Sr3In4 [Immm] by r2SCAN -> C44 30.7 GPa, C55 17.3 GPa, C66 29.4 GPa
RuBa3O7 [P4/mbm] by r2SCAN -> mean atoms-in-molecules (AIM) charge on Ba 1.61 e, mean atoms-in-molecules (AIM) charge on Ru 2.47 e, mean atoms-in-molecules (AIM) charge on O -1.04 e
ordered HfVGe0.5Si0.5 [P4mm] by r2SCAN -> reflectance at 450 nm 53 %, reflectance at 550 nm 55 %, reflectance at 633 nm 56 %, reflectance at 650 nm 56 %
Ir2TiSc [P4/mmm] by r2SCAN -> ρ × λ (worst axis) 23.9 ×10⁻¹⁶ Ω m²